DFT results

Compound  Space group  Case  Theory  Near-Fermi-level density of states (DOS, window half-width ≈ 0.4 eV) [states/eV per atom]
ScNi₅Al₄  P4/mmm  silver dopant on a nickel site (Ag_Ni) (14-fold site), 1/20 substitution  DFT (LDA)  0.497
Ru₆GeSi₅  Pmmm  -  TASK  0.141